First-principles data

[HSE06] SrSnSeTe (space group Pmm2): volume = 34 Å³ per atom